Simulation summary

optB86b-vdW predicts that an antiparallel bilayer of MoSe2 in AbA AcA stacking (anion positions in capital letters, lowest atomic plane first) (remark: not checked against measurements; sensitive to the choice of valence shells) has a stacking energy relative to AbA BaB of 74.31 meV per unit cell and a vertical distance between the nearest atomic planes of adjacent layers of 3.757 Å.